DFT results

(100) Ge1 O4 Sn1 surface (space group P-421m), t_film = 4.6 Å
functional: DFT (PBE)
ionization potential: 8.4 eV

S1 Se5 Sn3 (space group P31m), two-dimensional crystal, number of layers: 1
functional: r2SCAN+D3(BJ)
remark: doubtful
ionization potential: 6.5 eV

SiSn (space group R-3m), (11-20) surface, 6.4 Å film, hydrogen-capped
functional: PW91
ionization potential: 4.8 eV

(001) scheelite-type CaMoO4 surface, t_film = 5.7 Å
functional: DFT (PBEsol)
ionization potential: 7.4 eV

Ge1 Se1 Sn1 Te1 (space group Pmc21), two-dimensional crystal, number of layers: 1
functional: PBE0@PBE
remark: doubtful
ionization potential: 4.7 eV

tin germanide SnGe (space group P63mc), (11-20) slab, H-terminated 4.3 Å slab
functional: PW91
ionization potential: 5.3 eV

rubidium potassium chloride RbKCl2 (space group P4/mmm), (110) slab, t_film = 12.5 Å
functional: HSEsol
ionization potential: 7.1 eV

(100) Ge1 Hf1 O4 surface (space group I-4m2), t_film = 7.7 Å
functional: DFT (PBE)
ionization potential: 6.7 eV